Simulation summary

With SevenNet-l3i5 (machine-learned potential), we obtain for BePb2SnTe4 in C2/m (remark: without LO-TO splitting) a highest phonon wavenumber at q = 0 (without LO–TO splitting) of 477 cm⁻¹.
Calculations on HgPb2S2Te in Cm with r2SCAN (remark: without LO-TO splitting) yield a highest phonon wavenumber at q = 0 (without LO–TO splitting) of 258 cm⁻¹.
With MACE-MPA-0 (machine-learned potential), we obtain for Ru2PtAl4 in R-3m (remark: without LO-TO splitting) a highest phonon wavenumber at q = 0 (without LO–TO splitting) of 342 cm⁻¹.
Calculations on ZnPo in P63mc with HSE06 (remark: without LO-TO splitting) yield a highest phonon wavenumber at q = 0 (without LO–TO splitting) of 161 cm⁻¹.